First-principles data

dissociative ionization of gas-phase CBr2 by electron impact to give CBr⁺ + Br + 2e⁻ by PBE0-D3(BJ)//ωB97X-D3(BJ) => thermodynamic energy threshold E_thr at 0 K 11.67 eV
amorphous multicomponent oxide with In, Ga and Zn cations in a mole ratio of 1:2:1, O atom (bonded to 1 In, 1 Ga and 1 Zn; to 1 In, 2 Ga and 1 Zn without the defect; 2.27 Å from the defect) at an O vacancy (charge +2; the missing O was bonded to 1 Ga and 3 Zn; nearest metals Zn at 2.2 Å, Zn at 2.4 Å, Ga at 2.7 Å, Zn at 2.9 Å and In at 3.5 Å) by LAK on r2SCAN geometries (remark: such values missed their lab check; a learned potential made the glass) => oxygen-17 quadrupolar coupling C_Q 4.41 MHz
W (Pm-3n), F migration by the interstitial mechanism, at the highest saddle for diffusion in three dimensions, F next to 5 W by r²SCAN => lower local-mode energy ħω_⊥ of fluorine transverse to the path (frozen host) 64 meV, vibrational quantum of F for the higher of two modes orthogonal to the reaction coordinate (rigid host) 75 meV
Zr-doped polar orthorhombic (Pca2_1) HfO2 with Zr on 50% of cation sites, the dopants filling adjacent cation planes normal to the polar phase's c axis in turn, zero stress, Hf16Zr16O64 supercell, homogeneous polarization switching via the tetragonal phase by r2SCAN+rVV10 => volume per cation site at the transition state 33.52 Å^3, computed band-gap energy (at the transition state) 4.84 eV
free-standing HfO2 slab (parent phase: monoclinic P21/c, orientation: (001), cation layers: 6), 3 H2O adsorbed on each surface per 26 Å² cell by PBEsol on r2SCAN+rVV10 geometries (remark: the same calculation in r2SCAN+rVV10 missed its lab check) => surface energy σ (mean of both faces, relative to the crystal and free H2O at 0 K) -0.59 J/m^2, reaction energy per H2O taken up by the bare film (negative if exothermic) -1.256 eV
CH2OH* → CHOH* + H* on the Al-terminated θ-CuAl2(001) surface by rev-vdW-DF2 (remark: this method missed its lab check) => activation energy from the adsorbed reactant 1.50 eV
W_Hf defect near the interface between amorphous HfO2 and the amorphous InGa3Zn2O8 beneath it, site in the amorphous HfO2 film, 0.6 Å off interface 2, CN = 6 (O) by HSE06 (remark: one site in one model) => spin-only total magnetic moment of the supercell, charge state 0 2 μB, closest-neighbor bond length of the W atom, to O, charge state 0 1.943 Å, intrinsic atomic orbital (IAO) partial charge of W in charge state 0 1.58 e, maximum Hirshfeld spin moment on a single atom (W), charge state 0 1.50 μB
fluorinated α-Al2O3(1-102), with 8.2 terminal F and 8.2 bridging F per nm², recoil ejection of AlF from the surface, kick along the outward normal to the group AlF as a whole with ligands that it shared with its neighbours, which has 5 Al-O and 2 F-Al bonds to the surface and whose Al lies 3.19 Å below the highest atom, 1.22 nm² cell at 0 K by r²SCAN => mean length of its Al-O bonds to the surface (before the kick) 1.90 Å, mean length of its F-Al bonds to the surface (before the kick) 1.94 Å, Al-F bond length within the group (before the kick) 1.94 Å, total Bader charge of the group before recoil 1.61 e, q(Al) of the kicked atom (Bader partitioning, before recoil) 2.51 e, avg. Bader charge (bonded Al neighbors, pre-kick) 2.52 e
gas-phase dissociative electron attachment e⁻ + SnMe(CF3) → Sn(CF3) + CH3⁻ by B2GP-PLYP-D3(BJ)//ωB97X-D3(BJ) (remark: not checked against measurements) => thermodynamic energy threshold E_thr at 0 K 2.42 eV
RhSi (Pnma) by RPBE on rescaled r2SCAN geometries (remark: not checked against measurements) => ballistic conductance per cross-sectional area of the bulk crystal for [010] transport at 300 K 0.365 ×10¹⁵ S/m²
amorphous SiO2 with 4.1 OH/nm², RuO4 adsorbed on a full inhibitor layer of octylphosphonic acid (bound by OctPO3H2 + OH* → PC8H18O3* + H2O; 4.1 per nm²), less one molecule per cell,, supercell area of 1.45 nm² by transition-state theory on rev-vdW-DF2//r2SCAN+rVV10 (remark: not checked against measurements; one patch of a glass that a learned potential made; the reference layer relaxed to a lower form; the slab has a lower form; with estimated vibrations) => Arrhenius E_a for molecular desorption at 250 °C 0.36 eV, decadic logarithm of the molecular desorption rate constant in s⁻¹ at 150 °C 11.1, decadic logarithm of the molecular desorption rate constant in s⁻¹ at 250 °C 11.9, decadic logarithm of the molecular desorption rate constant in s⁻¹ at 350 °C 12.4
gaseous Ti(OiPr)3, name: triisopropoxotitanium by ωB97M-V//ωB97X-D3(BJ) => titanium 3d content of the orbital vacated by vertical electron removal 76 %, titanium 4s content of the orbital vacated by vertical electron removal 17 %, proportion of the orbital losing an electron on vertical ionization that is not described by the free atoms' occupied shells 5 %, r_rms (ionized orbital, vertical ionization) 1.2 Å
an In dangling bond (backed by two As and one O) with Si in place of the In near the interface of HfO2 on In-terminated InAs(001), 0.2 Å into the InAs from interface 1, the upper cation-terminated (001) face of InAs against HfO2 by TASK (remark: one site in one model; one charge is only metastable; the same calculation in HSE06 missed its lab check) => Fermi level position above the InAs VBM where the stable charge state changes between +1 and 0 1.07 eV
amorphous InGaZnO4 with 6.9 OH groups/nm², C atom (in C2H5Zn; bonded to 3 H and C) of the adsorbed product of the step O-H* + ZnEt2 → O-ZnEt* + C2H6, adsorbed at a surface density of 0.86 × 10¹⁴ per cm² by PBEsol ΔSCF on r2SCAN+rVV10 geometries (remark: its lab check passed, but had no case like this; one small patch, and a learned potential made the glass; the surface is metastable, as it has a lower form; the product may have lower forms) => C 1s core ionization energy (relative to the vacuum level of the surface with no adsorbate, calibrated using one experimental peak) 289.38 eV
ScPd (Pm-3m) by LAK (remark: not checked against measurements) => specific Sharvin conductance, (001) plane 0.841 ×10¹⁵ S/m², specific Sharvin conductance, (110) plane 0.962 ×10¹⁵ S/m², specific Sharvin conductance, (111) plane 1.02 ×10¹⁵ S/m², ⟨G/A⟩ in the ballistic limit, averaged over all plane normals 0.957 ×10¹⁵ S/m²
amorphous Si3N4 with surface densities of 4.3 NH2 and 4.3 NH per nm², reaction Mo(CO)6 → MoC6O6(NH2)* (in which the surface's Si-N bond parts, with what it took from the surface in brackets) at a full inhibitor layer of benzenethiol (bound by PhSH + NH2* → C6H5S* + NH3; 3.4 per nm²), supercell area of 1.16 nm² by optB88-vdW//r2SCAN+rVV10 (remark: not checked against measurements; its edge-sharing tetrahedra may be unusually reactive; one patch of a glass that a learned potential made; the slab has a lower form) => transition-state energy referenced to the reactants at infinite separation 2.41 eV, E_TS − E_IS, with the adsorbed state as initial state (IS) 2.99 eV, TS energy on the inhibited surface relative to that on the uninhibited surface, each at its best site 1.50 eV, ΔE, separated reactants → adsorbed products 0.73 eV
parkerite-type Rh3Bi2S2, r2SCAN-optimized geometry, lattice parameters a > b > c by r2SCAN + Boltzmann transport with a constant mean free path (remark: this method missed its lab check; the bands' parts of the mean Hall coefficient nearly cancel, so unequal scattering could change even its sign; so anisotropic that a polycrystal's value can lie far from the mean) => 1/(e·abs(mean R_H)) at 295 K 2.06 ×10²² cm⁻³, Hall mobility per nm of mean free path at 295 K 0.886 cm²/Vs
ZnEt2 adsorbed on fluorinated β-Ga2O3(010), with 2.9 terminal F and 8.7 bridging F per nm², coverage 0.73 per nm², reacted: split into ZnC2H5 (on F) and C2H5 (on Ga), 1 Zn-C bond opened by rev-vdW-DF2//r2SCAN+rVV10 (remark: not checked against measurements; the surface is metastable, as it has a lower form; other products may be lower) => reactive adsorption energy from the gas (negative if exothermic) -2.26 eV
gaseous Si(OMe)2(OEt)⁺, singlet, cation of: ethoxodimethoxosilicon by ωB97X-D3(BJ) => distance from central Si to ligand O 1.563 Å, smallest O–Si–O bond angle 119 degrees, maximum O–Si–O valence angle 121 degrees
clean C54-TiSi2(001) slab, surface Ti atom (bonded to 6 Si, and to O and C of the adsorbate; level with the adsorbate-free surface's top heavy atom) beside reacted CoCp(CO)2 (split into C5H5Co (on Si and Ti), CO (on Ti) and CO (on Si and Ti)), adsorbed at a surface density of 0.64 × 10¹⁴ per cm² by PBEsol ΔSCF on r2SCAN+rVV10 geometries (remark: its lab check passed, but had no case like this; the thin slab distorts; the surface is metastable, as it has a lower form; other products may be lower) => Ti 2p3/2 binding energy shift relative to the substrate peak 0.61 eV
amorphous C96H54 (a-C:H, [H] = 36 at.%), one Ar atom, bottleneck of a single cell, C24 ring, center 1.72 Å from nearest unperturbed host atom, min. contact Ar–H 2.09 Å by r2SCAN+rVV10 (remark: not checked against measurements; the glass is a bond-switching model) => permeation barrier (highest point on the lowest-barrier path through the glass, relative to the free gas) 1.59 eV, energy barrier for diffusion along the easiest path through the glass (highest point minus lowest-energy site) 1.87 eV, ZPVE contribution to the permeation energy barrier 0.02 eV
amorphous HfO2 on amorphous InGaZnO4, O atom (bonded to 1 Ga at 1.86 Å and 2 Zn at 1.87 to 1.90 Å; 1.2 Å into the amorphous InGaZnO4 from the interface) in a stack by PBEsol ΔSCF on HSE06 geometries (remark: atoms' shifts narrowly missed their lab check; one small model of the interface) => ΔE_B(O 1s) referenced to the average line position inside the a-InGaZnO4 layer -0.56 eV, initial-state contribution to the O 1s core-level shift relative to the mean line inside the amorphous InGaZnO4 -0.75 eV, core-hole screening contribution to the O 1s shift with respect to the average line in the interior of the amorphous InGaZnO4 0.19 eV
diamond-cubic Ge (Fd-3m), N on Ge's site next to a vacancy of Ge, net spin 1 μB at charge 0 and 0 μB at charge -1 by HSE06 (remark: the spin is unsure; depends on the cell's size; such values missed their lab check) => Franck–Condon shift d_FC in charge state 0, from the geometry of charge state -1 0.11 eV, S (q = 0, from the q = -1 geometry) 9.6, effective mode energy in charge state 0, one-dimensional 0/-1 configuration coordinate 11 meV, Franck–Condon shift d_FC in charge state -1, from the geometry of charge state 0 0.16 eV, S (q = -1, from the q = 0 geometry) 13, effective mode energy in charge state -1, one-dimensional 0/-1 configuration coordinate 13 meV
gaseous TiBr⁺, triplet, cation of: titanium monobromide by r2SCAN-D4//ωB97X-D3(BJ) (remark: the singlet is spin-contaminated, so the true gap is probably about twice this; an electronic state is unsure) => singlet–triplet electronic energy gap (E_S − E_T) 0.50 eV
dissociative ionization of gas-phase B(O)H by electron impact to give BH⁺ + O + 2e⁻ by CCSD(T)//ωB97X-D3(BJ) (remark: not checked against measurements) => thermodynamic energy threshold E_thr at 0 K 19.22 eV
a-Ga-Zn-O (cation ratio Ga:Zn = 1:1), O atom (bonded to 2 Ga and 1 Zn; 3.19 Å from the defect) at interstitial H (charge +1; as a hydroxyl; nearest metals Ga at 2.4 Å, Ga at 2.6 Å, Zn at 2.6 Å, Zn at 2.6 Å and Zn at 2.6 Å) by HSE06 on r2SCAN geometries (remark: such values missed their lab check; a learned potential made the glass; includes a lasting rearrangement of the glass) => oxygen-17 quadrupolar coupling C_Q 5.73 MHz
isolated neutral Mn–Ru diatomic system, lowest-energy electronic solution found, vs. two non-interacting atoms by scalar-relativistic Hartree-Fock (remark: not checked against measurements) => pair interaction energy at an interatomic distance of 0.6 Å 993.0 eV, pair interaction energy at an interatomic distance of 0.7 Å 538.1 eV, pair interaction energy at an interatomic distance of 0.8 Å 302.8 eV, pair interaction energy at an interatomic distance of 0.9 Å 178.4 eV, pair interaction energy at an interatomic distance of 1 Å 108.4 eV, pair interaction energy at an interatomic distance of 1.1 Å 67.45 eV
gas-phase reaction Zn(CF3)2 → Zn(CF3) + CF3 by r2SCAN-D4//PBE0-D3(BJ) (remark: the same calculation in ωB97M-V missed its lab check) => BDE at 298 K 271.2 kJ/mol
a-In-Ga-Zn-O (In:Ga:Zn = 1:3:2) containing an H_i defect, S6 (168-atom structural model) by HSE06 + transition-state theory with r2SCAN prefactors (remark: a learned potential made the glass; the activation energy is too high, to judge by measurements) => defect diffusivity at 100 °C in charge state +1, as log10(D in cm²/s) -16.3, defect diffusivity at 200 °C in charge state +1, as log10(D in cm²/s) -12.9, defect diffusivity at 300 °C in charge state +1, as log10(D in cm²/s) -10.7, defect diffusivity at 400 °C in charge state +1, as log10(D in cm²/s) -9.2
bulk InF3 (R-3c), etch reaction InF3(s) + CH4(g) → InF2(CH3)(g) + HF(g) by r2SCAN+rVV10 => ΔE_rxn per atom removed (overall reaction) 4.09 eV
SiCl(CH3)3 adsorbed on Co(0001) by rev-vdW-DF2 => smallest bond length between Cl of the adsorbate and Co of the surface 2.53 Å, longest C–Si bond in the adsorbed species 1.87 Å, Si–Cl bond length in the adsorbate 2.15 Å
Ni2Zn3Ge (Fd-3m), crystal structure from r2SCAN by r2SCAN + Boltzmann transport with a constant mean free path (remark: this method missed its lab check) => 1/(e·abs(mean R_H)) at 295 K 2.72 ×10²² cm⁻³, Hall mobility per nm of mean free path at 295 K 1.74 cm²/Vs